First-principles data

low-density amorphous InGaZnO4 (5.53 g/cm³), O atom (bonded to 1 In, 1 Ga and 1 Zn at 1.85 to 2.10 Å), pristine, quenched model 3
functional: r2SCAN with semicore states
remark: such values missed their lab check; a learned potential made the glass
NQCC C_Q for ¹⁷O: 5.54 MHz

bixbyite In2O3 in Ia-3, interstitial F next to interstitial H, charge 0, C1 symmetry, atom: the defect's F, with 3 In and 3 O as neighbours
functional: DFT (r2SCAN)
largest eigenvalue of the on-site force-constant matrix (all other atoms held fixed): 17.4 eV/Å²
middle eigenvalue of the on-site force-constant matrix with all other atoms held fixed: 6.68 eV/Å²
lowest eigenvalue of the single-atom Hessian (all other atoms frozen): 2.00 eV/Å²

bare W(110) versus amorphous Si3N4 with surface densities of 4.3 nm⁻² NH2 and 4.3 nm⁻² NH, initial uptake of tricarbonyl(cycloheptatriene)molybdenum after the inhibitor aniline (100 Pa; a full layer wherever it stays), precursor pressure at the surface 10 Pa
functional: transition-state theory on rev-vdW-DF2//r2SCAN+rVV10 (no better than guessing on published processes)
remark: this method missed its lab check on sticking probabilities; first steps on ideal surfaces, not a film's selectivity; one patch of a glass that a learned potential made; the slab has a lower form; this approach missed its lab check on selectivity; uptake on W(110) may be too high
log10 of the uptake rate ratio of W(110) to Si3N4 at 150 °C: 15.4
log10 of the uptake rate ratio of W(110) to Si3N4 at 250 °C: 13.5
log10 of the uptake rate ratio of W(110) to Si3N4 at 350 °C: 11.4

α-cristobalite SiO2(101) with 4.9 single silanols per nm², band of the C-C stretch of CH bonded to two C and Hf (mixed with the skeletal bend at HfH bonded to five C, N and O; the lower in wavenumber of 2 such; one mode per cell) at the reacting site after the step O-Hf(C5H5)(NMe2)2* → O-HfH(C5H5)(NMe2)* + MeN=CH2 (earlier: HfCp(NMe2)3 binds at O-H and loses NMe2 as HNMe2), 1.6 nm² cell
functional: DFT (PBEsol)
remark: not checked against measurements; the product may have lower forms
IR band intensity per simulation cell (electric field along the surface normal): 0.4 km/mol

bare Ru(0001) surface, RuO4 adsorbed on a full inhibitor layer of benzenethiol (bound by PhSH → C6H5* + S* + ½ H2; 1.9 per nm²), less one molecule per cell,, 1.57 nm² supercell, gas pressure 10 Pa
functional: transition-state theory on rev-vdW-DF2//r2SCAN+rVV10
remark: not checked against measurements; with estimated vibrations
log10(θ) at adsorption-desorption equilibrium for the intact molecule, 250 °C, reactions ignored: 0.0

reaction Ni(CH3N(CH2)CH2CH2N(CH3)CH3)* → Ni* + CH3N(CH2)CH2CH2N(CH3)CH3* on Ni/Si-terminated NiSi(111)
functional: harmonic transition-state theory on optB88-vdW//rev-vdW-DF2
remark: the same calculation in rev-vdW-DF2 missed its lab check on barriers; the surface itself rearranges; a lower minimum than the products' lies just after the saddle
300 °C reverse rate constant per site at unit coverages, log10(k/s⁻¹): 10.0

F-terminated Si(100)-(2×1) (one F per dimer atom), etch step (*Si)2(*SiF)SiF + NH3(g) → (*Si)2(*SiF)Si(NH2) + HF(g) (NH3 replacing F), 1.18 nm² slab model
functional: transition-state theory on HSE06-D3(BJ)//r2SCAN+rVV10 with a ωB97M-V cluster correction
remark: r2SCAN+rVV10 missed its lab check on barriers; the products lie above the transition state
log10 of the reaction rate per free site in s⁻¹ from the gas phase at 1 Torr and 25 °C: -0.2
log10 of the reaction rate per free site in s⁻¹ from the gas phase at 1 Torr and 250 °C: 0.9
log10 of the reaction rate per free site in s⁻¹ from the gas phase at 1 Torr and 600 °C: 1.5
log10 of the rate constant in s⁻¹ for reaction from the adsorbed state at 25 °C: 1.4
log10 of the rate constant in s⁻¹ for reaction from the adsorbed state at 250 °C: 5.9
log10 of the rate constant in s⁻¹ for reaction from the adsorbed state at 600 °C: 8.2

bare Cu(111) surface, reaction [C4H10N]* + Hf(NMe2)4 → NMe2* + [C4H10N]Hf(NMe2)3 (Hf(NMe2)4 = tetrakis(dimethylamido)hafnium) at a full inhibitor layer of butylamine (bound by BuNH2 → C4H10N* + ½ H2; 6.1 per nm²), less one molecule per cell,, 1.48 nm² supercell, gas pressure 10 Pa
functional: transition-state theory on r2SCAN+rVV10
remark: not checked against measurements; a higher saddle may lie on the way; an inhibitor lifts off the surface, over an unknown barrier; from a constrained structure, not a true saddle; includes a rearrangement of the surface; the top may be a constrained point on the way into the layer; with estimated vibrations
activation energy for reaction out of the adsorbed state from the Arrhenius equation at 250 °C: 1.93 eV
log10 of the frequency factor for reaction of the adsorbed molecule in s⁻¹ at 250 °C: 9.9
log10 of the forward rate constant from the adsorbed state (s⁻¹) at 250 °C: -8.6
log10(k_−1/s⁻¹) for the reverse step at 250 °C: 7.1
base-10 logarithm of the reactive sticking coefficient, 250 °C: -22.7

reaction Al(N(CH3)2)* → Al* + N(CH3)2* on Al/Ir-terminated IrAl(110)
functional: optB88-vdW//rev-vdW-DF2
remark: the same calculation in rev-vdW-DF2 missed its lab check
barrier height from the adsorbed reactant to the transition state: 1.33 eV

reaction RhCp(CO)2* → Rh(CO)2* + (Cp)* on Rh(111) precovered with 5.1 O per nm², lateral cell area: 1.57 nm²
functional: harmonic transition-state theory on optB88-vdW//rev-vdW-DF2
remark: the same calculation in rev-vdW-DF2 missed its lab check on clean surfaces' barriers; a lower path may have been missed; DFT didn't follow the whole path; may be too fast, as any rise to the separated fragments isn't counted
log₁₀ of the forward rate constant k_f (s⁻¹) at 200 °C: -0.8
log₁₀ of the forward rate constant k_f (s⁻¹) at 300 °C: 1.7
log₁₀ of the forward rate constant k_f (s⁻¹) at 400 °C: 3.5
common logarithm of the reaction probability per surface collision from the gas phase at 300 °C, layer blocking not included: 0.0

unsupported 6-cation-layer HfO2 (110) slab cleaved from the tetragonal P42/nmc phase, clean slab with symmetry constraints, indexed to a 3.6 × 3.6 × 5.2 Å bulk cell
functional: r2SCAN+rVV10
remark: not checked against measurements; keeps its phase only while its symmetry is held
cation Bader charge averaged over cation layer 1 on both sides (layer 1 = outermost): 2.59 e
cation Bader charge averaged over cation layer 2 on both sides (layer 1 = outermost): 2.67 e
cation Bader charge averaged over cation layer 3 on both sides (layer 1 = outermost): 2.66 e

CHCHC(CHC)CHC* on Co(0001)
functional: rev-vdW-DF2
net Bader charge of the adsorbate: -1.55 e
work-function difference between the surface with and without the adsorbate, one adsorbate per 0.85 nm²: -0.68 eV
maximum harmonic vibrational wavenumber of the adsorbate: 3038 cm-1